compound & symmetry & case & method & remark & result & lab value \\
\hline
Mn6FeCo & P4/mmm & Cu substituting for Co, 1 in 4 & MACE-MPA-0 (machine-learned potential) & - & substitution energy 1.2 eV & - \\
MgZn6Ga2 & Immm & neutral Ga interstitial, 27-atom cell & r2SCAN & - & largest shift of a host atom 1.344 Å & - \\
WMo14Al & P4/mmm & neutral O interstitial, pure-element reservoirs, 32-atom supercell & HSE06 & doubtful: it includes the strain energy of another functional's geometry & formation energy -1.7 eV & - \\
zinc selenide & P4_2/mnm & - & r2SCAN & doubtful: the k-mesh, or the interpolation on it, may be too coarse & reflectance at 589 nm 22.22 %; refractive index at 589 nm 2.783; extinction coefficient at 589 nm 0.042 & ZnSe (F-43m): refractive index 2.61 (at 600 nm, CVD material) \\